Computed values

At the HISS level, orthorhombic Ga2Zn2VZrHf2 (C222) shows an electronic density of states near the Fermi level (within about 0.4 eV) of 0.426 states/eV per atom and an energy relative to the composition-weighted average of HfZrZnGa and HfVZnGa in their I-4m2 forms of 32.66 meV per atom.
According to HISS, monoclinic Au4SrCa (C2/m) has an electronic density of states near the Fermi level (within about 0.4 eV) of 0.275 states/eV per atom.
At the r2SCAN+SOC level, orthorhombic AuAg (Pmma) shows an electronic density of states near the Fermi level (within about 0.4 eV) of 0.264 states/eV per atom and a ΔE_mix vs. P63/mmc Au and P63/mmc Ag of -74.90 meV per atom.
At the PBEsol level, Cd3PbS4 (Pm-3m) shows an electronic density of states near the Fermi level (within about 0.4 eV) of 0.128 states/eV per atom, an isotropic shear modulus μ (Hill approximation) of 32.96 GPa, an isotropic Young's modulus in the Voigt–Reuss–Hill (VRH) scheme of 86.12 GPa, a max. Γ phonon freq. (computed cell) of 231.6 cm⁻¹, a Voigt-Reuss-Hill Poisson ratio ν_VRH of 0.306 and a vL (polycrystal) of 4.229 km s⁻¹.
According to HSE06, orthorhombic Ga5InNPSb4 (Pmm2) has an electronic density of states near the Fermi level (within about 0.4 eV) of 0.030 states/eV per atom.
At the PBEsol level, Ni4Sn5Ge3 (P-43m) (+2.4% uniaxial strain along [001]) (remark: doubtful) shows an electronic density of states near the Fermi level (within about 0.4 eV) of 0.387 states/eV per atom.
At the PBEsol level, trigonal Fe2CaBa3Se9 (P3m1) (remark: not the ground state) shows an electronic density of states near the Fermi level (within about 0.4 eV) of 0.705 states/eV per atom and a largest local magnetic moment (spin contribution) of 2.740 μB.
According to LDA, tetragonal Cu3Ta (P4/mmm) has an electronic density of states near the Fermi level (within about 0.4 eV) of 1.352 states/eV per atom.
At the HSE06 level, orthorhombic NiSrSi3 (Fmm2) shows an electronic density of states near the Fermi level (within about 0.4 eV) of 0.249 states/eV per atom.
At the r²SCAN level, monoclinic InCr2Y6N3 (C2/m) (remark: not the ground state) shows an electronic density of states near the Fermi level (within about 0.4 eV) of 0.530 states/eV per atom, a degree of spin polarisation around EF of 12.99 %, a largest local magnetic moment (spin contribution) of 4.311 μB and an energy relative to the composition-weighted average of Y2InN and Y2CrN in their R-3m forms of -11.82 meV per atom.
According to r2SCAN+D3(BJ), orthorhombic Hg3MgO4 (Cmmm) has an electronic density of states near the Fermi level (within about 0.4 eV) of 0.121 states/eV per atom.
At the r2SCAN-L level, Ta2AlSn3 (Fmm2) shows an electronic density of states near the Fermi level (within about 0.4 eV) of 0.523 states/eV per atom.
At the PBEsol+SOC level, orthorhombic GaAu2Pd (Fmmm) shows an electronic density of states near the Fermi level (within about 0.4 eV) of 0.329 states/eV per atom.
At the BLYP level, orthorhombic lithium ozonide (LiO3) (Imm2) shows an electronic density of states near the Fermi level (within about 0.4 eV) of 0.268 states/eV per atom.
According to LDA, orthorhombic Co2LaSbAs (Fmm2) has an electronic density of states near the Fermi level (within about 0.4 eV) of 0.813 states/eV per atom, a degree of spin polarisation around EF of -26.60 % and a largest local magnetic moment (spin contribution) of 0.780 μB.
At the r²SCAN level, hexagonal Al3CoSc3Si2 (P-62m) shows an electronic density of states near the Fermi level (within about 0.4 eV) of 0.322 states/eV per atom and a max. Γ phonon freq. (computed cell) of 389.0 cm⁻¹.
According to HSE06, monoclinic Al6WMoTi4 (C2/m) has an electronic density of states near the Fermi level (within about 0.4 eV) of 0.480 states/eV per atom.
According to LDA, trigonal In4SnTe7 (P-3m1) has an electronic density of states near the Fermi level (within about 0.4 eV) of 0.393 states/eV per atom, an isotropic shear modulus μ (Hill approximation) of 15.40 GPa, an isotropic Young's modulus in the Voigt–Reuss–Hill (VRH) scheme of 41.13 GPa, an elastic tensor component C11 of 78.14 GPa, an elastic tensor component C12 of 34.03 GPa and an elastic tensor component C13 of 30.98 GPa.
At the LDA level, trigonal Al2ZrSr2BaO9 (P-3m1) (-1% biaxial strain in the (0001) plane) shows an electronic density of states near the Fermi level (within about 0.4 eV) of 0.628 states/eV per atom.
According to PBEsol, hexagonal VTaB4 (P6/mmm) (2 + 2 superlattice) has an electronic density of states near the Fermi level (within about 0.4 eV) of 0.369 states/eV per atom.
According to GAM, monoclinic Sn2InCu6Rh3 (C2/m) (+4.5% shear strain between [010] and [100]) has an electronic density of states near the Fermi level (within about 0.4 eV) of 0.411 states/eV per atom, an E_strain of 7.145 meV per atom and a shear stress τ of 3.327 GPa.
At the r²SCAN level, tetragonal GaZn2Eu3 (P4/mmm) shows an electronic density of states near the Fermi level (within about 0.4 eV) of 2.135 states/eV per atom, a degree of spin polarisation around EF of 72.83 %, a max. Γ phonon freq. (computed cell) of 125.0 cm⁻¹ and a largest local magnetic moment (spin contribution) of 6.913 μB.
At the rVV10 level, SnMoS2Se2 (P3m1) shows an electronic density of states near the Fermi level (within about 0.4 eV) of 0.479 states/eV per atom.
According to optB86b-vdW, TiW3 (C2/m) has an electronic density of states near the Fermi level (within about 0.4 eV) of 0.718 states/eV per atom.
At the r²SCAN level, tetragonal Al6Co4NbTa (I4/mmm) (+0.5% biaxial strain in the (100) plane) shows an electronic density of states near the Fermi level (within about 0.4 eV) of 0.488 states/eV per atom, an E_strain of 0.636 meV per atom and a mean in-plane stress (negative in compression) of 1.589 GPa.
At the HSE06 level, orthorhombic CaGe (Cmcm) shows an electronic density of states near the Fermi level (within about 0.4 eV) of 0.321 states/eV per atom and a max. Γ phonon freq. (computed cell) of 222.8 cm⁻¹.
According to r2SCAN+D3(BJ), Nb3SeS8 (C2/m) has an electronic density of states near the Fermi level (within about 0.4 eV) of 0.537 states/eV per atom.
According to SCAN+rVV10, tetragonal W3Ta2HfC6 (P4mm) (on the lattice of HfTa2Nb3C6) has an electronic density of states near the Fermi level (within about 0.4 eV) of 0.401 states/eV per atom.
According to PBEsol, monoclinic FeYSi2 (C2/m) has an electronic density of states near the Fermi level (within about 0.4 eV) of 0.669 states/eV per atom and a max. Γ phonon freq. (computed cell) of 401.8 cm⁻¹.
According to AM05, orthorhombic SnWO4 (Cmmm) has an electronic density of states near the Fermi level (within about 0.4 eV) of 0.478 states/eV per atom.
At the HSE06 level, tetragonal Ga2In2Sb3As (P4mm) shows an electronic density of states near the Fermi level (within about 0.4 eV) of 0.307 states/eV per atom.
According to HSE06, monoclinic Bi3SnGaZn (C2) has an electronic density of states near the Fermi level (within about 0.4 eV) of 0.113 states/eV per atom.